Computed values

We ran r²SCAN+rVV10 on a MgHg₂Cd₂Te₅(001) slab (I4̄m2, #119) (remark: may be polar) and found that its γ_surf is 1.06 J m-2. When the (110) surface of chalcopyrite ZnSiP2 (I-42d) is calculated with DFT-r2SCAN, the γ_surf is 0.97 J m-2.